Computed values

HSE06 ΔSCF on r²SCAN geometries predicts that the nearest metal to an H on metal at an O vacancy holding one H (charge -1; with two electrons trapped on metals) in a-InGaZnO (In:Ga:Zn = 2:1:1) (remark: not checked against measurements; a learned potential made the glass; most sites may ionize in a larger cell; some sites aren't minima in HSE06; some sites include a lasting rearrangement of the glass; most sites are probably less stable than at charge +1) has a scatter (1σ) of the core-level Ga 2p binding-energy shift (over 6 sites where that is Ga) of 0.36 eV.
r²SCAN ΔSCF predicts that the metal atom (of those within 4 Å) whose 1s level changes most at interstitial H (charge +1) in a-InGaZnO (In:Ga:Zn = 1:1:2) (remark: not checked against measurements; a learned potential made the glass) has a scatter (1σ) of the core-level Ga 2p binding-energy shift (over 7 sites where that is Ga) of 0.16 eV.
HSE06 ΔSCF on r²SCAN geometries gives a metal with a share of the trapped electrons at interstitial H (charge -1; with two electrons trapped on metals) in a-InGaZnO<sub>4</sub> (cooling rate 270 K/ps) (remark: not checked against measurements; a learned potential made the glass; some sites include a lasting rearrangement of the glass; most sites are probably less stable than at charge +1) a scatter (1σ) of the core-level Ga 2p binding-energy shift (over 8 sites where that is Ga) of 0.27 eV.
HSE06 ΔSCF on r²SCAN geometries predicts that the nearest metal to an H on metal at an O vacancy holding two H (charge +2) in non-crystalline Ga<sub>2</sub>O<sub>3</sub> (remark: not checked against measurements; a learned potential made the glass) has a scatter (1σ) of the core-level Ga 2p binding-energy shift (over 4 sites where that is Ga) of 0.29 eV.